Simulation summary

We ran HSE06@PBE on ordered W0.5Mo0.5S1.25Se0.75 (space group Cm) and found that its calculated direct gap E_g,dir is 1.983 eV.
When the point defect Sb_{Te} (site 1 of 4) in Te4S5 (space group P1) (6.25% Sb doping) is calculated with LDA, the calculated widest gap in the density of states around E_F is 0.340 eV and the calculated highest occupied to lowest unoccupied eigenvalue gap is 0.000 eV.
We ran r²SCAN on the neutral point defect Va_{Ta} in ordered LiTa0.5Nb0.5O3 (space group R3) (40-atom simulation cell) and found that its total spin moment per cell is 5.001 μB and its max. atomic spin moment m_s is 0.885 μB.
When YAl3O6 (space group C2/m) is calculated with HSE06@PBE, the calculated widest gap in the density of states around E_F is 6.079 eV and the calculated highest occupied to lowest unoccupied eigenvalue gap is 6.079 eV.
We ran PBEsol on anti-rutile dititanium nitride and found that its density of states within about 0.2 eV of the Fermi energy is 0.485 states/eV per atom.
When a (001) slab of maslovite (PtBiTe) (thickness t = 13.5 Å) is calculated with PBE, the mean nearest-neighbour (NN) spacing is 2.749 Å, the film thickness measured between the outermost atomic centers is 11.90 Å and the minimum interatomic distance is 2.705 Å.
We ran PBE+D3(BJ) on ordered Hf0.5Ti0.5Cl4 (space group P-1) and found that its V/N is 26.1 Å³ per atom.
We ran optB86b-vdW on CoPd (space group R-3m) and found that its magnetization M is 1.09 μB per atom. Measurements on CoPd (Fm-3m) find a saturation moment per atom of 1.16 μB (extrapolated to 0 K and infinite field, magnetic induction).
When the point defect Te_{I} (site 4 of 4) in BiI (bismuth monoiodide) (space group P-1) (sublattice concentration 1/16) is calculated with PBE+D3(BJ) (remark: doubtful: the moment doesn't fit the electron count, so bands are partly filled on this k-mesh), the total spin moment per cell is 0.777 μB and the max. atomic spin moment m_s is 0.216 μB.
We ran PBE+D3(BJ) on TaMoS4 (space group Pmmn) and found that its formation energy from the elements is -1.08 eV per atom.
When the ordered Al0.75In0.25N(010) surface (space group Cm) (thickness t = 8.0 Å) is calculated with SCAN, the electron affinity χ is 3.67 eV.
When the (11-20) surface of TiTaC2 (space group R-3m) (9.3 Å film) is calculated with PBEsol, the surface energy per unit area is 3.92 J m-2.